crystal & symmetry & case & functional & remark & result & experimental value \\
\hline
Zn$_2$SrN$_2$ & P2/m & - & optB88-vdW & - & average DOS within approximately ±0.2 eV of the Fermi level 0.215 states/eV per atom & - \\
cubic perovskite barium metaplumbate & - & - & PW91 & doubtful & average DOS within approximately ±0.2 eV of the Fermi level 0.117 states/eV per atom & - \\
Mn3GaN & Pm-3m & - & r²SCAN & - & average DOS within approximately ±0.2 eV of the Fermi level 0.686 states/eV per atom; spin polarization near the Fermi level -35.89 %; largest atomic spin magnetic moment 2.866 Bohr magnetons & ordered moment = 2.34 μB (cubic, for Mn, 4.2 K) \\
SnCuO$_2$ & P4mm & - & LDA & doubtful & average DOS within approximately ±0.2 eV of the Fermi level 0.361 states/eV per atom & - \\
MoW$_2$ZrN$_4$ & P3m1 & uniaxial [11$\bar{2}$0] strain of +3% & LAK & - & average DOS within approximately ±0.2 eV of the Fermi level 0.373 states/eV per atom & - \\
Nb$_2$Ta$_2$CN$_3$ & P$\bar{6}$m2 & - & AM05 & doubtful & average DOS within approximately ±0.2 eV of the Fermi level 0.381 states/eV per atom & - \\
CoMn & Pm$\bar{3}$m & biaxially strained by +3% in the (111) plane & LDA & - & average DOS within approximately ±0.2 eV of the Fermi level 1.030 states/eV per atom; average band velocity magnitude at E$_F$ 2.689 10⁵ m/s; spin polarization near the Fermi level 79.84 %; largest atomic spin magnetic moment 2.599 Bohr magnetons; ΔE vs. the undeformed cell 28.46 meV atom⁻¹; mean biaxial stress (tension positive) 13.45 GPa & - \\
TiZrHfN$_3$ & P3m1 & biaxially strained by +1% in the (0001) plane & SCAN & - & average DOS within approximately ±0.2 eV of the Fermi level 0.336 states/eV per atom & - \\